At the rev-vdW-DF2 on r2SCAN+rVV10 geometries level, one H2O molecule in CaMgSi2O6 in the amorphous state (at one cell's bottleneck, in a ring of 4 Ca, 1 Si and 5 O atoms, centred 1.83 Å from the nearest atom of the undisturbed glass, closest contact H to O 1.47 Å) (remark: not checked against measurements; a learned potential made the glass; bonds of the glass change; for the intact gas, which may also react with the glass) shows a permeation activation energy EP (maximum along the most favorable pathway through the glass, measured from the free gas) of 0.51 eV and an overall diffusion barrier along the optimal minimum-energy path (MEP) through the glass, referenced to the lowest-energy site of 1.35 eV.